Simulation summary

Q: What does r²SCAN+rVV10 give for a surface Hf atom (bonded to 6 O, and to O of the adsorbate; 1.9 Å below the adsorbate-free surface's top heavy atom) beside the adsorbed product of the step O-H* + Ti(OiPr)4 → O-Ti(OiPr)3* + iPrOH on hydroxylated monoclinic HfO2(-111), with 2.3 terminal OH, 2.3 bridging OH and 2.3 H2O per nm² (coverage 0.76 per nm²) (remark: the product may have lower forms)?
A: The shortest Hf-O bond distance is 2.01 Å, the longest Hf–O bond length is 2.28 Å and the length of the Hf-O bond to the adsorbed species is 2.16 Å.